First-principles data

Calculations on C$_{6}$N$_{6}$O$_{3}$ (P2$_{1}$) (at 6 GPa) with PET-OMAD-S+D3(BJ) (machine-learned potential) yield a volume of 10.0 Å3/atom.
With PBEsol, we obtain for Pb2ZrSnO6 (P4/mmm) a heat of formation of -2.00 eV atom⁻¹.
With r2SCAN, we obtain for CaSiS$_{3}$ (Pm-3m) a theoretical density of 2.813 g/cm^3, an avg. NN distance r$_{NN}$ of 2.488 Å, a cell length a of 4.595 Å and an average of the 2 shortest interatomic distances from the S site of 2.297 Å.
Calculations on W2C (P-31m) with HSE06 yield an electronic density of states near the Fermi level (within about 0.2 eV) of 0.434 states/eV per atom.
With LDA, we obtain for ScAl3N4 (P-43m) a volume of 11.1 Å3/atom.
With MACE-MPA-0 (machine-learned potential), we obtain for Rh$_{6}$CuNiGa$_{8}$ (I4/mmm) a heat of formation of -0.56 eV atom⁻¹.
Calculations on C$_{18}$H$_{12}$P$_{4}$ (P-1) with BEEF-vdW (remark: doubtful: it includes the strain energy of another functional's geometry) yield a heat of formation of 0.13 eV atom⁻¹.
Calculations on BiS$_{2}$ (C2/m) with PET-MAD-S 1.6+D3(BJ) (machine-learned potential) yield a heat of formation of -0.45 eV atom⁻¹.
With r2SCAN, we obtain for Zn$_{2}$SiSe$_{4}$ (I-42d) a computed lowest direct bandgap of 1.830 eV.
With r2SCAN, we obtain for CrPt$_{12}$Sn$_{3}$ (P4/mmm) (remark: doubtful: it includes the strain energy of another functional's geometry) a heat of formation of -0.35 eV atom⁻¹.
Calculations on MgZn$_{4}$O$_{5}$ (Immm) with MACE-MPA-0 (machine-learned potential) yield a heat of formation of -1.72 eV atom⁻¹.
With PET-OMat-S (machine-learned potential), we obtain for Pb$_{2}$CaNSb (P4/mmm) a lowest ω$_{opt}$(Γ) (< 0 if imaginary) of -209.0 1/cm.
With Hartree-Fock, we obtain for Sb$_{2}$SeO$_{6}$ (Ccce) a median optical transition energy of 14.45 eV.
With MACE-MPA-0 (machine-learned potential), we obtain for Hg$_{3}$Zn$_{4}$Te$_{7}$ (R3m) (-4.5% equibiaxial strain in (0001)) a strain energy of 35.78 meV per atom and an avg. in-plane stress (+ = tension) of -4.058 GPa.
Calculations on Sc$_{6}$BC (P2/m) (-0.8% equibiaxial strain in (001)) with r2SCAN yield a cell length a of 6.024 Å, a unit cell dimension b of 3.227 Å, a lattice constant c of 8.487 Å, a theoretical density of 2.979 g/cm^3, an avg. NN distance r$_{NN}$ of 2.522 Å and a shortest B–X distance (X in the first shell) of 2.383 Å.
Calculations on Cu$_{3}$Sb (Pm-3m) with r2SCAN yield a theoretical density of 8.975 g/cm^3, an avg. NN distance r$_{NN}$ of 2.734 Å, a cell length a of 3.866 Å and an average of the 12 shortest interatomic distances from the Cu site of 2.734 Å.
Calculations on antifluorite Li$_{2}$Te with GW (G0W0@PBE) yield a computed lowest direct bandgap of 4.646 eV.
Calculations on C$_{14}$H$_{12}$N$_{2}$O$_{4}$ (P-1) (-0.8% equibiaxial strain in (001)) with HSE06+D3 (remark: doubtful) yield a harmonic average of the effective mass of holes over crystal directions of 4.798 m_0.
With PBEsol0, we obtain for CsK2TlCl4 (P2/m) (+1% biaxial strain in the (010) plane) a computed bandgap energy of 5.60 eV.
With PBEsol+DMFT, we obtain for V$_{2}$MoSe$_{2}$Te$_{4}$ (P3m1) a largest long-lived d-shell local moment in the paramagnetic state of 0.773 Bohr magnetons, a largest instantaneous d-shell moment m$_{inst}$ of 2.011 Bohr magnetons and an effective mass enhancement of 1.753.
Calculations on cinnabar HgTe (-3.6% strain applied along the [0001] axis) with LDA yield a lowest photon energy hν with α ≥ 10 μm⁻¹ of 1.459 eV, an optical reflectivity at a wavelength of 589 nm of 57.34 %, an index of refraction n for 589 nm light of 4.405, an extinction coefficient κ (λ = 589 nm) of 3.477, an index of refraction n for 193 nm light of 1.190 and an extinction coefficient κ (λ = 193 nm) of 1.819. Experimentally, unstrained HgTe (F-43m) has a refractive index of 3.7.
With MACE-MPA-0 (machine-learned potential), we obtain for PtNi$_{3}$Cu$_{3}$Al (R3m) a heat of formation of -0.16 eV atom⁻¹.
With PET-OMat-S (machine-learned potential), we obtain for LiZnAs (P63mc) a C$_{44}$ of 32.39 GPa, a ν$_{H}$ of 0.254, a v$_{L}$ (polycrystal) of 4.461 km/s, a v$_{t}$ (polycrystal) of 2.563 km/s and a Debye temperature from elastic wave velocities of 329.1 K.
With r²SCAN+D3(BJ)-ATM, we obtain for C2H2BClF3N (P-1) a computed lowest direct bandgap of 5.090 eV.